We ran DFT (r2SCAN) on a Nb substitutional on vanadium in A15 NiV3 (1 in 24) and found that its density of states within about 0.4 eV of the Fermi level is 1.266 states/eV per atom.
We ran hybrid DFT (HSE06) on Cu substituting for Al in Ta2AlC MAX phase in P63/mmc (1 in 8) and found that its density of states within about 0.4 eV of the Fermi level is 0.274 states/eV per atom.
When Al8Cu4Zr in Immm is calculated with BEEF-vdW, the density of states within about 0.4 eV of the Fermi level is 0.341 states/eV per atom.
We ran hybrid DFT (HSE06) on B2Pt3 in R-3c and found that its density of states within about 0.4 eV of the Fermi level is 0.105 states/eV per atom.
We ran hybrid DFT (HSE06) on a neutral Cu-on-Au antisite (site 1 of 2) in Ba2Au3Cu in Fmmm (36-atom cell) and found that its density of states within about 0.4 eV of the Fermi level is 0.326 states/eV per atom.
We ran optPBE-vdW on S5SeSn4Te2 in Pm and found that its density of states within about 0.4 eV of the Fermi level is 0.232 states/eV per atom.
When FeO6Sn2Zn in R3 is calculated with DFT (PBEsol), the density of states within about 0.4 eV of the Fermi level is 0.368 states/eV per atom, the spin polarisation near the Fermi level is -94.84 % and the largest spin moment on one atom is 3.532 μB.
When a neutral C vacancy (next to 3 Nb and 3 Ti) in Ti2WNb2C5 in R3m (40-atom cell) is calculated with DFT (r2SCAN), the density of states within about 0.4 eV of the Fermi level is 0.294 states/eV per atom.